DFT results

With GGA-PBE, we obtain for rocksalt titanium nitride (ε_biax = -0.75% in the (001) plane) a D(E) averaged from about 0.2 eV below to about 0.2 eV above EF of 0.422 states/eV per atom, a Fermi-surface average of vF of 7.032 10⁵ m/s, an elastic strain energy of 2.274 meV/atom and a mean biaxial stress (tension positive) of -5.003 GPa.

With GGA-PBE, we obtain for TaAlN2 (space group P-3m1) a D(E) averaged from about 0.2 eV below to about 0.2 eV above EF of 0.218 states/eV per atom and a Fermi-surface average of vF of 5.163 10⁵ m/s.

With GGA-PBEsol, we obtain for Au3Cd (space group Fm-3m) a D(E) averaged from about 0.2 eV below to about 0.2 eV above EF of 0.275 states/eV per atom and a Fermi-surface average of vF of 13.96 10⁵ m/s.

Calculations on Zr2Al (space group I4/mcm) (ε_biax = +1% in the (001) plane) with MS2 yield a D(E) averaged from about 0.2 eV below to about 0.2 eV above EF of 1.109 states/eV per atom.

Calculations on InCu3O2 (space group R-3m) (at p = 7.5 GPa) with r²SCAN yield a D(E) averaged from about 0.2 eV below to about 0.2 eV above EF of 0.112 states/eV per atom.

With LDA, we obtain for IrAl3 (space group R-3m) (-1.6% uniaxial strain parallel to [1-100]) a D(E) averaged from about 0.2 eV below to about 0.2 eV above EF of 0.387 states/eV per atom.

With WC, we obtain for SrIn2Ag (space group P4/mmm) (+3% uniaxial strain parallel to [100]) a D(E) averaged from about 0.2 eV below to about 0.2 eV above EF of 0.385 states/eV per atom and a Fermi-surface average of vF of 6.399 10⁵ m/s.

With optB86b-vdW, we obtain for TaWO4 (space group P-6m2) a D(E) averaged from about 0.2 eV below to about 0.2 eV above EF of 0.502 states/eV per atom.

With revTPSS, we obtain for LaTi3Si4 (space group Pm) (under biaxial strain of -3.6% in the (010) plane, other dimensions fixed) a D(E) averaged from about 0.2 eV below to about 0.2 eV above EF of 0.560 states/eV per atom.

Calculations on KPdIn (space group F-43m) (at p = 1.5 GPa) with GGA-PBE yield a D(E) averaged from about 0.2 eV below to about 0.2 eV above EF of 0.519 states/eV per atom and a Fermi-surface average of vF of 5.115 10⁵ m/s.

Calculations on Hg2TeS (space group Fmmm) (at p = 4 GPa) with GGA-PBE yield a D(E) averaged from about 0.2 eV below to about 0.2 eV above EF of 0.453 states/eV per atom.

Calculations on HfZrSi2 (space group Cmmm) with GGA-PBEsol yield a D(E) averaged from about 0.2 eV below to about 0.2 eV above EF of 0.473 states/eV per atom.